Calculated properties

Pca2_1 Hf0.5Zr0.5O2 (011) slab in vacuum (8 cation layers), [001] polar axis, Hf and Zr on alternating atomic planes, adsorption of 1 H2O per face plus transfer of 1 H⁺ from the positive to the negative face in each 37 Å² cell | one-shot HSE06 on r2SCAN+rVV10 orbitals and geometries (remark: not checked against measurements; the bare film is only metastable) | reaction energy per cell of the bare film taking up H2O (negative when exothermic): -4.053 eV
a free-standing (001) film of 12 cation layers cut from polar orthorhombic (Pca21) ZrO2, polar axis c, with 1 × (F⁻ added on the positive face and O replaced by F on the negative face) per 27 Å² cell | one-shot HSE06 on r2SCAN+rVV10 orbitals and geometries (remark: not checked against measurements; rough, as the bare film leaves this phase) | per-pair energy of placing charges on the bare film's surfaces by reaction with HF and elimination of H2O (negative means energetically favourable): -1.316 eV
Pca2_1 HfO2 (010) slab in vacuum (6 cation layers), polarization along c, H2O adsorbed on both sides, 2 per side per 26 Å² surface cell | PBEsol on r2SCAN+rVV10 geometries (remark: the same calculation in r2SCAN+rVV10 missed its lab check; the bare film is only metastable) | average adsorption energy E_ads per H2O molecule, referenced to the clean slab (negative if favourable): -1.736 eV